Computed values

Task: estimate the DD-RSH-CAM result for Rb₃CuI₂ in Immm ((001) in-plane biaxial strain of +1.5%).
Answer: computed min. direct gap 3.838 eV